Calculated properties

Hg2SnSiAs4 [I-4]; SevenNet-0 (machine-learned potential); formation energy: 0.00 eV per atom
PbZn4SeTe4 [R3m]; AM05 (remark: doubtful: it includes the strain energy of another functional's geometry); formation energy: -0.36 eV per atom
V5MoN6 [P-62m]; r²SCAN; formation energy: -1.23 eV per atom
KNaTiF6 (potassium sodium titanium fluoride) [P312]; SevenNet-0 (machine-learned potential); formation energy: -3.22 eV per atom